Within GGA-PBEsol, AuSi in Pnma is found to have an electronic DOS in a window of about ±0.2 eV centered on the Fermi energy of 0.428 states/eV per atom.
Within r2SCAN-L, A15 V₃Si is found to have an electronic DOS in a window of about ±0.2 eV centered on the Fermi energy of 1.529 states/eV per atom.
Within r²SCAN, GaTi₄SiN₂ in P6̄m2 is found to have an electronic DOS in a window of about ±0.2 eV centered on the Fermi energy of 0.464 states/eV per atom.
V₂NbTaC₃ in R3m was studied in r²SCAN, where its electronic DOS in a window of about ±0.2 eV centered on the Fermi energy equals 0.444 states/eV per atom.
Within GGA-PBEsol, PtRu₃Sc₂ in R3̄m is found to have an electronic DOS in a window of about ±0.2 eV centered on the Fermi energy of 0.730 states/eV per atom, a Hill-averaged shear modulus GH of 79.77 GPa, a polycrystalline Young's modulus (Hill) of 212.1 GPa, a c11 of 320.6 GPa, a c12 of 191.7 GPa and a c13 of 124.9 GPa.
Within HSE, HfTiSn in I4mm is found to have an electronic DOS in a window of about ±0.2 eV centered on the Fermi energy of 0.520 states/eV per atom and an avg. Fermi velocity vF of 2.681 10⁵ m/s.
AgCu2Pt in Ama2 was studied in r²SCAN, where its electronic DOS in a window of about ±0.2 eV centered on the Fermi energy equals 0.321 states/eV per atom.
InP₃Sb₄ in Cm (on the lattice of InB3Sb4) was studied in AM05, where its electronic DOS in a window of about ±0.2 eV centered on the Fermi energy equals 0.448 states/eV per atom.
Within rVV10, MoCu₂Br₆ in R3̄ (+1.2% biaxial strain in the (0001) plane) is found to have an electronic DOS in a window of about ±0.2 eV centered on the Fermi energy of 0.547 states/eV per atom, a spin polarization around the Fermi energy of 97.84 %, a maximum site-projected spin moment of 1.798 μ_B, an E_strained − E_unstrained of 1.476 meV atom⁻¹ and a mean biaxial stress (tension positive) of 0.705 GPa.
In the lab, unstrained RhMn3 (cubic, Pm-3m) shows an ordered moment of 3.5 μB (for Mn, 4.2 K). Within HSE, RhMn₃ in Pm3̄m (+2.25% biaxial strain in the (001) plane, other dimensions held) is found to have an electronic DOS in a window of about ±0.2 eV centered on the Fermi energy of 0.306 states/eV per atom, a spin polarization around the Fermi energy of -38.87 % and a maximum site-projected spin moment of 3.889 μ_B.
Measurements on unstrained Ni3Mn (Pm-3m) find an ordered moment of 3.18 μB (for Mn, ordered alloy, average Mn moment). L12 Ni₃Mn in Pm3̄m (+1.6% biaxial strain in the (001) plane, other dimensions held) was studied in optB88-vdW, where its electronic DOS in a window of about ±0.2 eV centered on the Fermi energy equals 1.062 states/eV per atom, its avg. Fermi velocity vF equals 2.521 10⁵ m/s, its spin polarization around the Fermi energy equals -0.47 %, its maximum site-projected spin moment equals 3.248 μ_B, its E_strained − E_unstrained equals 6.518 meV atom⁻¹ and its mean biaxial stress (tension positive) equals 5.647 GPa.
ScNbCo4 in F-43m was studied in GGA-PBEsol, where its electronic DOS in a window of about ±0.2 eV centered on the Fermi energy equals 1.278 states/eV per atom, its Hill-averaged shear modulus GH equals 106.5 GPa, its polycrystalline Young's modulus (Hill) equals 274.9 GPa, its c11 equals 331.9 GPa, its c12 equals 161.9 GPa and its c44 equals 123.8 GPa.